Computed values

Task: estimate the r2SCAN result for Zn2Ni9La [P4/mbm].
Answer: average net Bader charge per La atom 1.47 e, average net Bader charge per Ni atom -0.22 e and average net Bader charge per Zn atom 0.26 e

Task: estimate the r2SCAN result for ZnCo4Fe [Cmmm].
Answer: average net Bader charge per Fe atom 0.26 e, average net Bader charge per Co atom -0.09 e and average net Bader charge per Zn atom 0.11 e

Task: estimate the r2SCAN result for Y3Pd2AuIn3 [P-62m].
Answer: average net Bader charge per Y atom 1.69 e, average net Bader charge per Pd atom -1.54 e, average net Bader charge per Au atom -1.37 e and average net Bader charge per In atom -0.21 e

Q: What does r²SCAN+rVV10 give for Zn2CdK2Te4 [C2/m]?
A: The average net Bader charge per K atom is 0.81 e, the average net Bader charge per Cd atom is 0.71 e, the average net Bader charge per Zn atom is 0.59 e and the average net Bader charge per Te atom is -0.88 e.

Q: What does r2SCAN give for Cr8Nb3Hf [P3m1]?
A: The average net Bader charge per Hf atom is 1.33 e, the average net Bader charge per Nb atom is 0.74 e and the average net Bader charge per Cr atom is -0.44 e.

Task: estimate the r²SCAN+rVV10 result for Pb2Cs2ICl5 [Amm2].
Answer: average net Bader charge per Cs atom 0.88 e, average net Bader charge per Pb atom 1.28 e, average net Bader charge per I atom -0.63 e and average net Bader charge per Cl atom -0.74 e

Q: What does r2SCAN give for ordered Hf0.75Ti0.25 [Pmm2]?
A: The average net Bader charge per Hf atom is -0.18 e and the average net Bader charge per Ti atom is 0.54 e.

Q: What does r²SCAN+rVV10 give for GeSbSe [Pnna]?
A: The average net Bader charge per Ge atom is 0.46 e, the average net Bader charge per Sb atom is 0.11 e and the average net Bader charge per Se atom is -0.57 e.